DFT results

Compound, Space group, Case, Functional, Result
Ge3C, P3m1, "-2.4% biaxial strain in the (10-10) plane, other dimensions held", r²SCAN, average distance from each atom to its closest neighbor 2.091 angstrom; shortest bond length from Ge to its first coordination sphere 1.975 angstrom; distance from Ge to its farthest first-shell neighbor 2.382 angstrom
orthorhombic TiCuZnGa, Pmmm, lattice parameters set to TiAuZnGa values, r²SCAN, average distance from each atom to its closest neighbor 2.759 angstrom; mean Cu-site bond distance (CN = 12) 2.808 angstrom
RbBaSrO6Br, R3m, on the lattice of RbBaSrO6I, r²SCAN, average distance from each atom to its closest neighbor 2.079 angstrom
monoclinic Cs₂SrPb₂Se₄, C2/m, "-1.5% equibiaxial strain in (001), other strain components zero", r²SCAN, average distance from each atom to its closest neighbor 2.980 angstrom; shortest bond length from Cs to its first coordination sphere 3.562 angstrom; distance from Cs to its farthest first-shell neighbor 4.504 angstrom
monoclinic KLa₂NbO₆, C2/m, "+2% equibiaxial strain in (001), other strain components zero", HSE06, average distance from each atom to its closest neighbor 2.137 angstrom; shortest bond length from K to its first coordination sphere 2.680 angstrom; distance from K to its farthest first-shell neighbor 3.129 angstrom
tetragonal TaNi₂Ag, P4/mmm, lattice parameters set to VNi₂Ag values, r²SCAN, average distance from each atom to its closest neighbor 2.598 angstrom; mean Ta-site bond distance (CN = 12) 2.612 angstrom
tetragonal ZnYSn₂, P4/mmm, lattice parameters set to MgYSn₂ values, r²SCAN, average distance from each atom to its closest neighbor 3.226 angstrom; mean Zn-site bond distance (CN = 12) 3.272 angstrom
rhombohedral BaSnF₆, R3̄m, "uniaxial [112̄0] strain of +2%, laterally clamped", r²SCAN, average distance from each atom to its closest neighbor 2.075 angstrom; shortest bond length from Sn to its first coordination sphere 1.974 angstrom; distance from Sn to its farthest first-shell neighbor 1.975 angstrom